gaseous MgCp2⁻ (doublet, anion of: bis(cyclopentadienyl)magnesium) was studied in ωB97X-D3(BJ) (remark: the ion is at best metastable), where its shortest Mg–C bond length (central atom to ligand) equals 2.440 Å, its maximum Mg–C distance (central atom to ligand) equals 2.845 Å and its Cp(centroid)–Mg–Cp(centroid) angle equals 141 deg.